formula, symmetry, case, method, remark, result
KPr(SO4)2, "P-1, #2", "(011) face, top layer K, then O, from the bulk band edges", r²SCAN, 4f levels left out, ionization energy 6.43 eV
orthorhombic Cs2SO4, -, "Ba_{Cs}, site 4c at 0.01 0.25 0.2", r2SCAN with HSE06 band edges, further charges may be stable, transition level above valence band (+1/0) 5.34 eV; transition level below conduction band (+1/0) 1.68 eV
In4As3P, "Pmm2, #25", "P_{In}, site 1a at 0 0 0, in the growth that favours it most", r2SCAN+rVV10 with HSE06 band edges, further charges may be stable, formation energy with Fermi level in mid gap 1.26 eV
AlNbO4, P2/c, "(010) surface, ending in 2 O over Al, from the bulk band edges", HSE, -, electron affinity 3.52 eV